DFT results

Sm3Sb5O12 [I-43m] / r2SCAN / ρ: 6.35 g/cc / decomposition energy (negative if stable): -49 meV per atom
ordered Ba₀.₅Ca₀.₅Te [Fd-3m, #227] / r2SCAN+rVV10 / ρ: 4.82 g/cc / decomposition energy (negative if stable): 25 meV per atom / cohesive energy (E_coh): 4.36 eV per atom
Ir₄HgBa₃K₈O₁₆ [C2, #5] / r2SCANh (remark: the magnetic order is undecided) / maximum atomic magnetic moment μ_max: 1.18 μ_B / magnetization: 0.00 T / ferromagnetic stabilization energy relative to the lowest competing magnetic order: -1 meV per magnetic atom
CuMoSBr [P63/m] / r2SCAN / formation energy: -0.49 eV per atom
SnAlInZnN₄ [P2₁, #4] / G0W0 from r2SCAN (with r2SCAN's spin-orbit coupling added) / calculated spin-orbit-corrected G0W0 minimum direct gap: 2.22 eV / calculated ΔEg (direct minus fundamental, SOC-corrected G0W0): 0.00 eV
Ca3Ni2GeSi3O15 [P-1] / r2SCAN / elastic shear modulus: 77 GPa / Young's modulus E: 196 GPa
(110) ZnCa₂N₂ surface [I4/mmm, #139] / r2SCAN (remark: on (110), with the saddle 0.17 eV below the gas) / r2SCAN NH₃(g) dissociative chemisorption barrier: 0.00 eV
BaBAsO5 [P3121] / a search for surface states (r2SCAN) / calculated energy range of the band gap covered by surface states: 0.26 eV / calculated extent of occupied surface states into the band gap: 0.26 eV / calculated energy depth to which empty surface states extend into the bandgap: 0.00 eV